Calculated properties

r2SCAN meta-GGA run on LaScNi2Si2(11-20) slab (P-3m1), 4.1 Å slab finished: electronic density of states near the Fermi level (within about 0.2 eV) = 0.772 states/eV per atom
r2SCAN meta-GGA run on Pd2Au8Ag (C2/m) finished: calculated bandgap = 0.0 eV
r2SCAN+SOC run on MgCd3STe3(11-20) slab (R3m), 4.5 Å slab (remark: doubtful: it includes the strain energy of another functional's geometry) finished: surface energy per unit area = 0.2 J/m2
r2SCAN meta-GGA run on Sr3Sc4O9 (No. 146), Hg dopant on a Sc site (site 2 of 4), 1 in 8 finished: total spin magnetic moment of the cell = 1 μ_B, highest spin magnetic moment among all atomic sites = 0.162 μ_B
TM run on LaRu (P6_3/mmc) (remark: doubtful) finished: electronic density of states near the Fermi level (within about 0.4 eV) = 0.571 states/eV per atom
DFT (PBEsol) run on SrRh2Zn2(100) slab (I4/mmm), 8.5 Å slab finished: electronic density of states near the Fermi level (within about 0.2 eV) = 0.548 states/eV per atom
PET-OMat-S (machine-learned potential) run on Y2PTe (P6_3/mmc), scandium on the yttrium site (Sc_Y), 1/16 substitution finished: substitution energy = 0.5 eV
r2SCAN meta-GGA run on PbCdSn2Se4 (Pmmm), neutral antisite lead on the selenium sublattice (Pb_Se) (next to 2 Cd and 4 Sn), 32-site supercell finished: average outward movement of the atoms coordinating the defect site = 0.054 Å, displacement d_max of the most displaced host atom = 0.083 Å